| compound | space group | theory | atomic volume [A^3/atom] |
|---|---|---|---|
| NpSbTe | P4/nmm, No. 129 | r2SCAN+rVV10 | 29 |
| RhMg₃Ca | P2₁/m, No. 11 | r²SCAN | 23 |
| La₃ONTe₂ | Pnma, No. 62 | r2SCAN+rVV10 | 27 |
| PbUF6 | Cmme | r2SCAN+U | 16 |
| AsOF | P2₁, No. 4 | r2SCAN+rVV10 | 16 |
| Pb₅K₂Cl₁₂ | C2/m, No. 12 | r2SCAN+rVV10 | 30 |
| SrGe2S5 | Fd-3m | r2SCAN+rVV10 | 25 |
| CuPdCaAs₂ | I4̄m2, No. 119 | r²SCAN | 18 |
| V2Ni3Si | R-3m | r²SCAN | 12 |
| C₁₁H₁₄N₂O₄ | P2₁, No. 4 | r2SCAN+rVV10 | 9 |
| IrTi₆Te₂ | P6̄2m, No. 189 | r²SCAN | 18 |
| C14H20CaO2 | Fdd2 | r2SCAN+rVV10 | 9 |
| LaYGe | Cm | r²SCAN | 29 |
| TaCr₃Ag₂S₈ | P222₁, No. 17 | r²SCAN | 19 |
| BaSi₆N₈ | Imm2, No. 44 | r²SCAN | 12 |
| CuCo₂Sc₆ | Immm, No. 71 | r²SCAN | 19 |
| AuNbTa₃ | P1̄, No. 2 | r²SCAN | 18 |
| SnZnRh | P4/nmm, No. 129 | r²SCAN | 17 |
| CaErO₄B | Pnma, No. 62 | r²SCAN | 13 |
| GaAu₂AgTe₄ | I4̄2m, No. 121 | r2SCAN+rVV10 | 30 |
| Ga₄Ni₁₃Sc₆ | Im3̄m, No. 229 | r²SCAN | 14 |
| Al₄Ag₂Mg₃ | C2/m, No. 12 | r²SCAN | 19 |
| TlCuF3 | I4/mcm | r²SCAN | 14 |
| BaTaH7 | P21 | r²SCAN | 11 |
| FeAu5 | P-62m | r²SCAN | 17 |
| Zn₂HgK₂Se₄ | C2/m, No. 12 | r2SCAN+rVV10 | 26 |
| AlZn₁₁Sr | C2/m, No. 12 | r²SCAN | 16 |
| TiCu₃Se₄ | P4̄3m, No. 215 | r²SCAN | 22 |
| Mo₃Pu₂Si₄ | P2₁/c, No. 14 | r²SCAN | 17 |
| In₂AuBa₂ | Amm2, No. 38 | r²SCAN | 34 |
| InLaSr | Pnma, No. 62 | r²SCAN | 35 |
| YSbAt₆ | C2, No. 5 | r2SCAN+rVV10 | 45 |